DFT results

compound & symmetry & case & functional & remark & result & expt. \\
\hline
MoO$_2$Br$_2$ & Cc & - & vdW-DF2 & - & volume 24 Å³ per atom & - \\
CrBr2 & C2/m & sheet, 1 layer & DFT (LDA) & not the ground state & largest spin moment on one atom 3.909 μB & - \\
InCu$_3$O$_2$ & R$\bar{3}$m & (0001)-oriented surface, t$_{film}$ = 6.5 Å & PBE+D3 & doubtful: it includes the strain energy of another functional's geometry & surface energy 0.4 J/m² & - \\
ordered Sc$_{0.5}$In$_{0.125}$Al$_{0.25}$Ga$_{0.125}$N & P2/m & silicon incorporated on the aluminum sublattice (SiAl), 1 in every 4 substituted & DFT-PBEsol & - & substitution energy 1.6 eV & - \\
IrCo2Ni2Al5 & R3m & - & revTPSS & doubtful: it includes the strain energy of another functional's geometry & energy of formation -0.7 eV per atom & - \\
ordered In$_{0.25}$Ga$_{0.25}$Al$_{0.5}$N & P3m1 & (11$\bar{2}$0)-oriented surface, t$_{film}$ = 8.1 Å & DFT-PBE & doubtful: it includes the strain energy of another functional's geometry & surface energy 1.5 J/m² & - \\
D022 TiAl$_3$ & - & (1 0 0)-oriented surface, t$_{film}$ = 5.7 Å & DFT-PBEsol & - & computed band gap 0.0 eV & bulk TiAl3 (phase not stated): band gap = 0 eV (metallic, no gap) \\
HfSn$_4$S$_{10}$ & C2/m & 2D sheet, 1L nanosheet & hybrid DFT (HSE06) & doubtful: the k-mesh, or the interpolation on it, may be too coarse & ionization potential 7.4 eV & - \\